Relaxed structures from a DFT study of O on Sb's site at the Ga core of the 30° Shockley partial in GaSb (F-43m)

They can include metastable forms and reference structures, such as a clean host or a free molecule. Learned potentials proposed many of the starting structures, and made any amorphous part.

The defect in the dipole's cell (Ga288OSb287, charge -1), relaxed in r2SCAN:
576
Lattice="23.1983 -21.2788 1.0439 21.9976 21.2788 -0.9209 0 0 17.3492" pbc="T T T"
Sb 13.517 10.185 -0.393
Ga 16.029 11.106 -0.276
Ga 31.085 11.056 -0.307
Sb 16.032 13.785 -0.281
Sb 18.614 6.645 -0.197
Sb 26.147 6.618 -0.155
Ga 21.128 7.516 -0.16
Ga 28.645 7.493 -0.213
Sb 28.601 10.147 -0.22
Sb 21.09 10.172 -0.179
Ga 23.6 11.043 -0.169
Ga 18.567 14.623 -0.17
Ga 26.094 14.581 -0.163
Sb 23.728 3.086 -0.069
Ga 18.686 3.991 -0.121
Ga 26.226 3.963 -0.094
Sb 23.592 13.701 -0.136
Sb 26.117 17.238 -0.086
Sb 18.612 17.284 -0.104
Ga 21.143 18.164 -0.051
Sb 21.365 -0.443 0.078
Ga 23.862 0.432 0.059
Ga 16.475 0.454 0.063
Sb 14.029 -0.478 0.153
Ga 14.039 -3.141 0.306
Ga 29.065 -3.101 0.27
Sb 31.689 -7.51 0.433
Sb 34.219 -3.887 0.413
Ga 11.611 -6.826 0.505
Ga 34.205 -6.561 0.531
Sb 11.629 -4.212 0.511
Sb 9.082 -7.588 0.645
Ga 6.607 -3.139 0.774
Ga 36.762 -2.981 0.844
Sb 6.656 -0.46 0.936
Ga 4.223 0.478 1.047
Sb 44.527 -0.443 1.14
Sb 36.912 -0.31 1.123
Ga 42.029 0.467 1.182
Sb 4.572 3.119 1.305
Ga 7.127 3.987 1.376
Sb 7.184 6.649 1.479
Ga 37.302 4.055 1.61
Sb 37.354 6.699 1.651
Ga 9.72 7.501 1.692
Ga 12.258 11.102 1.749
Sb 12.369 3.047 1.833
Sb 34.814 3.234 1.814
Ga 32.375 7.557 1.811
Sb 32.347 10.198 1.839
Sb 14.819 6.641 1.861
Sb 29.907 6.614 1.945
Ga 17.332 7.541 1.947
Sb 17.302 10.206 1.911
Sb 10.372 -0.673 2.011
Ga 14.877 3.981 1.951
Ga 29.989 3.951 1.997
Sb 22.388 6.628 2.021
Ga 24.894 7.499 2.015
Sb 24.85 10.155 1.999
Ga 27.351 11.029 1.959
Ga 19.824 11.069 1.979
Sb 19.824 13.73 2.004
Sb 27.333 13.682 1.989
Ga 22.339 14.603 2.035
Sb 19.96 3.099 2.073
Sb 27.495 3.08 2.076
Ga 22.466 3.973 2.088
Sb 22.379 17.262 2.113
Ga 24.892 18.149 2.103
Sb 25.168 -0.452 2.22
Sb 32.533 -0.448 2.16
Ga 20.122 0.449 2.25
Ga 27.672 0.426 2.175
Ga 22.761 -17.266 2.34
Sb 17.63 -0.443 2.292
Ga 12.744 0.439 2.266
Sb 20.252 -18.154 2.364
Sb 22.832 -14.609 2.426
Ga 25.343 -13.725 2.44
Ga 22.832 -6.635 2.443
Sb 22.774 -3.981 2.376
Ga 17.76 -3.096 2.398
Ga 25.279 -3.105 2.382
Ga 17.845 -13.701 2.492
Sb 17.853 -11.051 2.522
Sb 25.368 -11.067 2.473
Ga 20.351 -10.17 2.474
Ga 27.884 -10.187 2.519
Sb 20.33 -7.516 2.458
Sb 27.878 -7.529 2.494
Ga 15.316 -6.654 2.54
Sb 15.278 -4 2.484
Sb 30.362 -3.983 2.477
Ga 32.879 -3.064 2.524
Ga 30.394 -6.64 2.574
Ga 10.336 -3.263 2.618
Ga 34.844 0.699 2.589
Sb 32.944 -11.099 2.684
Ga 12.848 -10.209 2.674
Sb 12.835 -7.568 2.702
Sb 35.473 -7.5 2.731
Ga 7.829 -6.723 2.834
Ga 37.997 -6.615 2.946
Sb 7.84 -4.078 2.891
Sb 38.036 -3.949 3.01
Ga 8.109 0.449 2.999
Ga 40.589 -3.115 3.137
Sb 3.022 -0.459 3.2
Ga 0.541 0.457 3.249
Ga 38.385 0.418 3.336
Sb 40.857 -0.459 3.358
Sb 8.436 3.065 3.532
Sb 38.537 3.094 3.712
Ga 36.121 7.556 3.848
Ga 11.004 3.884 3.924
Sb 10.999 6.574 3.893
Sb 13.518 10.183 3.946
Ga 33.647 4.162 4.001
Sb 33.602 6.77 3.997
Ga 13.52 7.505 4.004
Ga 31.105 11.039 4.038
Sb 18.604 6.647 4.137
Ga 28.66 7.497 4.123
Sb 28.609 10.152 4.117
Ga 16.037 11.082 4.075
Sb 16.047 13.75 4.092
Sb 16.165 3.094 4.163
Sb 31.23 3.083 4.174
Ga 18.679 3.987 4.218
Ga 26.24 3.958 4.244
Sb 26.161 6.616 4.182
Ga 21.12 7.518 4.178
Sb 21.084 10.178 4.155
Ga 23.596 11.053 4.167
Sb 23.592 13.713 4.197
Ga 18.574 14.608 4.184
Ga 26.101 14.592 4.172
Sb 26.139 17.254 4.246
Ga 31.311 0.404 4.348
Sb 23.741 3.087 4.267
Sb 18.623 17.266 4.27
Ga 21.143 18.154 4.303
Sb 28.838 -0.46 4.414
Sb 21.424 -0.442 4.406
Ga 16.312 0.45 4.432
Ga 23.92 0.436 4.389
Sb 23.992 -18.161 4.503
Ga 26.516 -17.264 4.522
Ga 21.515 -3.096 4.534
Sb 13.807 -0.472 4.547
Ga 19.016 -17.263 4.556
Sb 19.083 -14.606 4.64
Sb 26.594 -14.607 4.612
Ga 21.582 -13.72 4.605
Sb 21.6 -11.063 4.639
Ga 24.106 -10.18 4.637
Sb 24.09 -7.524 4.62
Ga 19.078 -6.638 4.628
Ga 26.602 -6.649 4.647
Sb 19.023 -3.985 4.564
Sb 26.554 -3.994 4.571
Ga 14.013 -3.122 4.648
Ga 29.066 -3.106 4.612
Ga 29.119 -13.726 4.679
Sb 29.157 -11.062 4.702
Ga 16.606 -10.177 4.703
Sb 16.585 -7.528 4.693
Sb 14.123 -11.087 4.8
Ga 31.683 -10.179 4.824
Sb 31.699 -7.504 4.767
Sb 34.245 -3.885 4.766
Ga 11.547 -6.649 4.855
Ga 34.221 -6.567 4.864
Sb 11.525 -3.978 4.864
Sb 9.077 -7.587 4.987
Ga 6.656 -3.15 5.105
Ga 34.929 0.688 5.121
Ga 36.813 -3.066 5.208
Sb 6.891 -0.48 5.21
Ga 4.381 0.448 5.334
Sb 44.498 -0.455 5.529
Sb 37.224 -0.452 5.609
Ga 42.026 0.462 5.594
Sb 4.587 3.106 5.629
Ga 7.133 3.976 5.692
Sb 7.191 6.641 5.802
Ga 37.349 4.047 5.914
Sb 37.369 6.689 5.994
Ga 9.724 7.498 6.021
Sb 34.889 3.17 6.088
Ga 12.256 11.101 6.087
Sb 12.33 3.027 6.188
Sb 14.806 6.62 6.202
Ga 32.384 7.54 6.218
Sb 32.353 10.185 6.205
Ga 14.858 3.955 6.294
Ga 29.979 3.964 6.335
Sb 29.903 6.622 6.296
Ga 17.325 7.522 6.291
Ga 24.896 7.496 6.347
Sb 17.303 10.186 6.26
Sb 24.847 10.152 6.331
Ga 27.349 11.022 6.296
Ga 19.823 11.06 6.322
Sb 27.325 13.675 6.328
Sb 32.797 -0.379 6.44
Sb 19.966 3.101 6.406
Sb 27.49 3.078 6.429
Ga 22.472 3.972 6.424
Sb 22.39 6.628 6.353
Sb 19.828 13.72 6.355
Ga 22.342 14.601 6.376
Ga 24.897 18.154 6.437
Ga 20.151 0.45 6.549
Sb 22.384 17.26 6.46
Sb 25.14 -0.455 6.6
Sb 17.665 -0.448 6.565
Ga 27.633 0.425 6.591
Sb 20.242 -18.155 6.714
Ga 22.75 -17.263 6.685
Sb 22.773 -3.984 6.716
Ga 17.762 -3.102 6.723
Ga 25.276 -3.108 6.719
Sb 22.827 -14.606 6.767
Ga 17.855 -13.705 6.827
Ga 25.337 -13.716 6.779
Sb 25.37 -11.058 6.809
Ga 20.352 -10.173 6.814
Sb 20.328 -7.519 6.801
Sb 27.889 -7.517 6.83
Ga 22.829 -6.638 6.782
Sb 15.28 -4.008 6.804
Sb 30.386 -3.96 6.812
Ga 12.576 0.423 6.763
Sb 17.855 -11.054 6.863
Ga 27.887 -10.178 6.859
Ga 15.322 -6.663 6.864
Ga 30.41 -6.624 6.907
Ga 32.905 -3.018 6.86
Sb 32.944 -11.102 7.019
Ga 12.855 -10.229 6.97
Sb 12.841 -7.586 6.962
Sb 35.47 -7.5 7.078
Ga 10.303 -3.256 7.139
Ga 7.821 -6.736 7.178
Ga 37.998 -6.638 7.312
Sb 7.815 -4.093 7.26
Sb 38.038 -3.976 7.405
Ga 40.581 -3.114 7.501
Sb 3.07 -0.452 7.484
Ga 7.933 0.475 7.492
Ga 0.583 0.455 7.57
Sb 10.291 -0.664 7.746
Sb 40.795 -0.452 7.764
Ga 38.322 0.465 7.921
Sb 8.395 3.086 7.883
Sb 38.519 3.13 8.081
Sb 10.987 6.577 8.233
Ga 36.122 7.553 8.19
Ga 10.98 3.893 8.27
Sb 33.658 6.606 8.341
Ga 13.514 7.499 8.339
Sb 13.517 10.174 8.28
Ga 33.707 3.927 8.371
Ga 31.09 11.041 8.381
Ga 16.036 11.073 8.421
Sb 16.182 3.091 8.498
Sb 31.218 3.094 8.521
Sb 18.612 6.647 8.476
Sb 26.149 6.614 8.523
Ga 21.126 7.516 8.514
Ga 28.648 7.488 8.472
Sb 28.602 10.143 8.456
Sb 21.087 10.172 8.494
Ga 23.597 11.045 8.504
Sb 16.046 13.74 8.452
Sb 23.588 13.703 8.535
Ga 18.571 14.611 8.528
Ga 26.091 14.582 8.509
Ga 31.514 0.455 8.643
Sb 23.735 3.084 8.61
Ga 18.685 3.992 8.552
Ga 26.235 3.959 8.593
Sb 26.114 17.239 8.585
Sb 18.612 17.271 8.632
Sb 28.992 -0.452 8.734
Ga 16.473 0.454 8.736
Ga 21.143 18.157 8.653
Sb 23.999 -18.162 8.837
Ga 26.523 -17.267 8.849
Sb 14.026 -0.479 8.826
Sb 21.374 -0.442 8.76
Ga 23.876 0.431 8.754
Ga 19.015 -17.264 8.912
Sb 26.597 -14.61 8.94
Ga 21.58 -13.721 8.947
Sb 19.01 -3.982 8.903
Sb 26.557 -3.986 8.904
Ga 21.506 -3.096 8.872
Ga 29.069 -3.105 8.942
Sb 19.08 -14.607 8.985
Ga 29.125 -13.738 9.009
Sb 21.602 -11.063 8.977
Sb 29.157 -11.071 9.036
Ga 16.594 -10.185 9.042
Ga 24.107 -10.179 8.976
Sb 16.569 -7.531 9.033
Sb 24.096 -7.522 8.955
Ga 19.064 -6.638 8.968
Ga 26.607 -6.643 8.98
Ga 14.037 -3.142 8.98
Sb 14.1 -11.072 9.139
Sb 31.694 -7.505 9.105
Sb 34.233 -3.867 9.116
Ga 31.682 -10.183 9.16
Ga 11.608 -6.825 9.176
Ga 34.212 -6.554 9.206
Sb 11.626 -4.212 9.182
Sb 9.082 -7.599 9.322
Ga 6.603 -3.136 9.445
Ga 36.801 -3.044 9.593
Sb 6.648 -0.457 9.603
Ga 4.211 0.477 9.711
Sb 44.538 -0.452 9.875
Ga 42.042 0.453 9.954
Sb 4.566 3.117 9.975
Ga 7.122 3.983 10.046
Sb 37.156 -0.435 10.167
Sb 7.179 6.643 10.151
Ga 37.327 4.035 10.299
Sb 37.361 6.683 10.343
Ga 9.716 7.493 10.363
Ga 12.253 11.087 10.417
Sb 12.367 3.046 10.505
Sb 14.817 6.638 10.536
Ga 32.401 7.508 10.516
Sb 32.358 10.163 10.519
Sb 34.882 3.129 10.611
Ga 14.875 3.979 10.624
Sb 29.912 6.613 10.632
Ga 17.334 7.529 10.629
Sb 17.307 10.189 10.604
Ga 27.349 11.029 10.631
Sb 10.367 -0.671 10.673
Sb 19.957 3.098 10.746
Ga 29.995 3.954 10.72
Sb 22.385 6.627 10.693
Ga 24.891 7.5 10.689
Sb 24.848 10.155 10.67
Ga 19.827 11.059 10.66
Sb 19.832 13.717 10.693
Sb 27.333 13.682 10.659
Ga 22.345 14.594 10.715
Sb 27.503 3.074 10.766
Ga 22.463 3.972 10.762
Sb 22.393 17.252 10.799
Ga 24.902 18.147 10.782
Sb 25.199 -0.449 10.914
Sb 32.665 -0.444 10.918
Ga 12.739 0.439 10.938
Ga 20.115 0.448 10.922
Ga 27.719 0.421 10.904
Ga 22.758 -17.269 11.024
Sb 22.78 -3.979 11.048
Sb 17.624 -0.444 10.965
Sb 20.249 -18.16 11.062
Sb 22.828 -14.611 11.105
Ga 25.339 -13.729 11.115
Sb 25.364 -11.07 11.146
Ga 20.351 -10.172 11.148
Sb 20.332 -7.518 11.132
Ga 22.834 -6.634 11.116
Sb 30.339 -3.99 11.147
Ga 17.759 -3.098 11.071
Ga 25.285 -3.103 11.056
Ga 17.85 -13.709 11.173
Sb 17.854 -11.057 11.198
Ga 27.879 -10.193 11.192
Sb 27.87 -7.534 11.166
Ga 15.314 -6.658 11.211
Ga 30.384 -6.65 11.244
Sb 15.276 -4.003 11.157
Ga 32.849 -3.092 11.225
Ga 12.848 -10.215 11.334
Ga 10.335 -3.26 11.288
Sb 32.937 -11.109 11.358
Sb 12.833 -7.574 11.367
Sb 35.46 -7.521 11.408
Ga 35.049 0.573 11.425
Ga 7.827 -6.719 11.503
Sb 7.84 -4.075 11.56
Ga 37.979 -6.63 11.661
Ga 8.107 0.451 11.665
Sb 37.956 -3.968 11.8
Ga 40.52 -3.133 11.857
Sb 3.054 -0.463 11.885
Ga 0.582 0.453 11.947
Sb 40.846 -0.476 12.162
Sb 8.435 3.066 12.202
Ga 38.45 0.567 12.544
Sb 38.535 3.225 12.482
Ga 36.107 7.575 12.52
Ga 11.003 3.884 12.597
Sb 10.998 6.573 12.567
Sb 13.514 10.18 12.621
Sb 33.626 6.693 12.697
Ga 13.519 7.503 12.678
Ga 31.104 11.044 12.699
Sb 16.162 3.094 12.837
Ga 33.72 4.063 12.818
Sb 18.605 6.639 12.816
Ga 28.657 7.502 12.802
Sb 21.089 10.17 12.832
Sb 28.608 10.156 12.789
Ga 23.599 11.048 12.842
Ga 16.033 11.075 12.762
Sb 16.045 13.744 12.785
Ga 26.108 14.589 12.846
Sb 23.736 3.087 12.94
Sb 31.26 3.074 12.878
Ga 18.677 3.982 12.893
Ga 26.234 3.962 12.922
Sb 26.158 6.618 12.854
Ga 21.12 7.513 12.853
Sb 23.601 13.706 12.873
Ga 18.573 14.604 12.864
Sb 26.152 17.25 12.92
Sb 18.619 17.262 12.953
Ga 21.147 18.142 12.983
Sb 21.417 -0.443 13.076
Sb 28.957 -0.446 13.126
Ga 16.305 0.449 13.104
Ga 23.911 0.436 13.059
Ga 31.482 0.403 13.133
Sb 24 -18.164 13.182
Ga 26.519 -17.269 13.197
Sb 19.024 -3.985 13.237
Sb 26.557 -3.987 13.246
Ga 21.517 -3.096 13.206
Sb 13.8 -0.473 13.219
Ga 19.045 -17.243 13.261
Sb 19.093 -14.589 13.328
Sb 26.588 -14.615 13.287
Ga 21.591 -13.709 13.285
Sb 21.604 -11.053 13.315
Ga 24.109 -10.174 13.312
Sb 24.094 -7.518 13.294
Ga 19.078 -6.637 13.301
Ga 26.605 -6.643 13.322
Ga 14.012 -3.122 13.32
Ga 29.069 -3.1 13.295
Ga 29.11 -13.744 13.353
Sb 29.136 -11.086 13.376
Ga 16.604 -10.176 13.376
Sb 31.647 -7.559 13.441
Sb 16.585 -7.526 13.365
Sb 34.118 -4.018 13.437
Sb 14.117 -11.073 13.466
Ga 31.656 -10.219 13.498
Ga 34.155 -6.659 13.536
Ga 11.547 -6.648 13.523
Sb 11.523 -3.977 13.535
Sb 9.076 -7.583 13.653
Ga 35.808 -0.352 13.707
Ga 6.665 -3.148 13.778
Ga 36.51 -2.821 13.803
Sb 6.916 -0.48 13.885
Ga 4.414 0.449 14.009
Sb 44.559 -0.472 14.226
O 37.585 0.309 14.301
Ga 42.105 0.446 14.311
Sb 4.597 3.107 14.304
Ga 7.14 3.977 14.367
Sb 7.192 6.641 14.477
Ga 37.215 4.154 14.63
Sb 37.35 6.769 14.679
Ga 9.726 7.498 14.697
Sb 34.937 2.885 14.821
Ga 12.256 11.103 14.763
Sb 12.329 3.027 14.863
Sb 14.805 6.622 14.879
Ga 32.377 7.563 14.866
Sb 17.306 10.181 14.937
Sb 32.347 10.202 14.863
Ga 14.856 3.956 14.97
Ga 29.976 3.961 15.015
Sb 22.389 6.627 15.028
Sb 29.903 6.622 14.965
Ga 17.325 7.518 14.969
Ga 24.894 7.498 15.02
Sb 24.849 10.153 15.007
Ga 27.35 11.025 14.969
Ga 19.826 11.054 14.996
Sb 19.837 13.713 15.025
Sb 27.329 13.677 15.004
Sb 19.963 3.098 15.081
Sb 27.486 3.08 15.098
Ga 22.467 3.973 15.096
Ga 22.351 14.592 15.05
Sb 22.401 17.25 15.13
Ga 24.912 18.151 15.108
Sb 17.659 -0.448 15.236
Sb 33.08 -0.385 15.173
Ga 20.143 0.448 15.218
Ga 27.627 0.424 15.239
Sb 25.137 -0.455 15.259
Sb 20.272 -18.161 15.4
Ga 22.769 -17.257 15.365
Sb 22.832 -14.602 15.445
Sb 22.775 -3.98 15.39
Ga 17.762 -3.101 15.395
Ga 25.279 -3.106 15.395
Ga 12.577 0.424 15.441
Ga 17.853 -13.684 15.507
Ga 25.34 -13.716 15.456
Sb 25.366 -11.06 15.486
Sb 17.858 -11.037 15.538
Ga 20.355 -10.161 15.489
Ga 27.881 -10.184 15.535
Sb 20.331 -7.51 15.475
Sb 27.878 -7.526 15.508
Ga 15.322 -6.659 15.537
Ga 22.832 -6.634 15.457
Sb 15.28 -4.006 15.477
Sb 30.359 -3.981 15.494
Ga 32.851 -3.014 15.527
Ga 12.851 -10.218 15.639
Sb 12.839 -7.577 15.634
Ga 30.395 -6.639 15.587
Sb 32.942 -11.103 15.694
Sb 35.456 -7.501 15.746
Ga 7.823 -6.732 15.847
Ga 10.307 -3.257 15.816
Ga 37.955 -6.53 15.936
Sb 7.819 -4.09 15.934
Sb 37.937 -3.836 15.95
Ga 40.514 -3.091 16.137
Ga 38.201 0.636 16.11
Sb 3.116 -0.458 16.16
Ga 0.645 0.457 16.241
Ga 7.942 0.476 16.175
Sb 10.296 -0.666 16.432
Sb 40.672 -0.42 16.359
Sb 8.398 3.089 16.561
Sb 38.51 3.226 16.715
Ga 10.983 3.897 16.948
Ga 33.714 4.005 16.886
Sb 10.99 6.582 16.91
Ga 36.095 7.602 16.87
Sb 33.632 6.663 16.995
Ga 13.516 7.508 17.017
Ga 31.507 0.424 17.203
Sb 16.182 3.091 17.174
Sb 31.246 3.088 17.167
Sb 28.975 -0.449 17.37
Sb 24.019 -18.16 17.511
Ga 26.537 -17.264 17.525
Ga 21.506 -3.095 17.546
Ga 19.025 -17.239 17.571
Sb 26.603 -14.607 17.616
Ga 21.586 -13.708 17.621
Sb 24.097 -7.518 17.633
Ga 19.065 -6.632 17.642
Sb 19.01 -3.978 17.578
Sb 26.555 -3.985 17.585
Sb 19.087 -14.586 17.656
Ga 29.129 -13.737 17.685
Sb 21.605 -11.053 17.652
Sb 29.157 -11.072 17.712
Ga 16.595 -10.171 17.717
Ga 24.11 -10.174 17.653
Sb 16.57 -7.52 17.708
Ga 26.607 -6.641 17.66
Sb 14.094 -11.035 17.82
Ga 31.68 -10.184 17.835
